Simulation summary

At the optB88-vdW//r²SCAN+rVV10 level, the reaction Ru(acac)2(CO)2 → C12H13O6Ru* + H* (by C-H scission, with the H going to the surface's N; Ru(acac)2(CO)2 = bis(acetylacetonato)dicarbonylruthenium) at a full inhibitor layer of bis(dimethylamino)dimethylsilane (bound by SiMe2(NMe2)2 → SiC4H12N* + C2H6N*; 1.1 per nm²) on clean TiN(100) (1.78 nm² periodic slab model) (remark: not checked against measurements) shows a transition-state energy (relative to the separated reactants) of 0.38 eV, an activation barrier (from the adsorbed state) of 1.59 eV, a shift of the transition-state energy by the inhibitor (inhibited less uninhibited surface, each at its best site) of 2.27 eV and a reaction energy (from the separated reactants to the adsorbed products) of 0.20 eV.